We ran r²SCAN on BeP2O6 in P2_1/c and found that its ΔE_hull is 0.0 meV atom⁻¹, its E_coh is 5.57 eV atom⁻¹ and its calculated density is 2.65 g/cm³. When SrSiF6 in R-3m is calculated with r²SCAN, the mean Bader effective charge Q_B of Sr is 1.79 e, the mean Bader effective charge Q_B of Si is 3.42 e and the mean Bader effective charge Q_B of F is -0.87 e. When SnZnBaF6 in P3 is calculated with r²SCAN, the single-crystal elastic constant C11 is 89.2 GPa, the single-crystal elastic constant C12 is 44.1 GPa, the single-crystal elastic constant C13 is 33.3 GPa, the single-crystal elastic constant C33 is 57.8 GPa, the single-crystal elastic constant C44 is 25.4 GPa and the single-crystal elastic constant C14 is 0.1 GPa. When GaNiV6 in Pm-3 is calculated with r²SCAN, the mean atomic volume is 12.9 Å³ per atom. We ran r²SCAN on Mo2NbTa2Ti4 in P-1 and found that its interband contribution to ε_2 at 0.5 eV is 107, its interband contribution to ε_2 at 0.75 eV is 77, its interband contribution to ε_2 at 1 eV is 53, its interband contribution to ε_2 at 1.25 eV is 39, its interband contribution to ε_2 at 1.5 eV is 28 and its interband contribution to ε_2 at 2 eV is 18. When La6Sb3P2Te in C2/m is calculated with r2SCAN+rVV10, the mean Bader effective charge Q_B of La is 1.62 e, the mean Bader effective charge Q_B of Sb is -1.60 e, the mean Bader effective charge Q_B of P is -1.80 e and the mean Bader effective charge Q_B of Te is -1.32 e. When LiNpAsO in P4/nmm is calculated with HSE06, the computed bandgap energy is 0.00 eV. When Al9Ca2Sr3 in R-3m is calculated with r²SCAN, the electric field gradient V_zz at Ca is 0.70 ×10²¹ V/m², the EFG asymmetry (Ca) is 0.00, the Ca quadrupolar coupling magnitude is 0.695 MHz and the position of the highest-frequency peak in the calcium NQR spectrum is 0.149 MHz. We ran r2SCAN+U on Am2ZrTiO6 in I4/m and found that its mean atomic volume is 12.9 Å³ per atom. We ran r2SCAN+rVV10 shifted to the HSE06 gap on TaK3S4 in Pnma and found that its a-axis refractive index at 589 nm is 2.12, its index of refraction for b-polarized light (589 nm) is 2.13 and its n_c(589 nm) is 2.11. We ran r²SCAN on Sc5Sn2Bi in I4/mcm and found that its mean Bader effective charge Q_B of Sc is 1.25 e, its mean Bader effective charge Q_B of Sn is -1.97 e and its mean Bader effective charge Q_B of Bi is -2.01 e. We ran r²SCAN on Cr5CsS8 in C2/m and found that its K_0 is 64 GPa.